r²SCAN gives Ru4WSc2Lu (space group I4/mmm) a bulk modulus B of 193 GPa.